Computed values

When a 2D slab of NbS2H (R3m, #160) (3 layers) is calculated with r²SCAN+D3(BJ), the cleavage energy is 0.44 J/m2.

We ran rVV10 on a 2D slab of tin diiodide (C2/m, #12) (2 layers) and found that its cleavage energy is 0.22 J/m2.

We ran r²SCAN+rVV10 on a 2D slab of SiSbTe3 (R-3, #148) (2 layers) and found that its cleavage energy is 0.30 J/m2.

When a sheet of Sn2PtS4Se2 (Cm) (1 layer) is calculated with HSE06+D3, the cleavage energy is 0.24 J/m2.

We ran rev-vdW-DF2 on a 2D slab of HfSTe (Pm, #6) (1 layer) (remark: doubtful: the cells may differ in a second way, such as a distortion that only some of them made, so their differences needn't come from the stated change) and found that its cleavage energy is 0.28 J/m2.

When a 2D slab of ordered In0.5Al0.5Cl3 (C2, #5) (1 layer) is calculated with r²SCAN+rVV10, the cleavage energy is 0.18 J/m2.

When a 2D slab of Bi3Sb3S4Te5 (P1, #1) (2 layers) is calculated with r²SCAN+D3(BJ), the cleavage energy is 0.34 J/m2.

When a sheet of Ta2Cr2O11 (R-3m) (2 layers) is calculated with r²SCAN+D3(BJ), the cleavage energy is 0.39 J/m2.

When a sheet of GaSBr (Pmn21) (2 layers) is calculated with MACE-MPA-0+D3(BJ) (machine-learned potential), the cleavage energy is 0.27 J/m2.

When a 2D slab of Sn2TeS6 (P-31m, #162) (1 layer) is calculated with rVV10, the cleavage energy is 0.34 J/m2.

When a 2D slab of GaSnTe (R-3m, #166) (2 layers) is calculated with r²SCAN+D3(BJ), the cleavage energy is 0.25 J/m2.

We ran rVV10 on a sheet of Bi2Te3 (Pnma) (1 layer) and found that its cleavage energy is 0.40 J/m2.